Task: estimate the DFT-r2SCAN result for RuTiYO₆ (P2₁/m).
Answer: elastic shear modulus 62 GPa and Young's modulus 161 GPa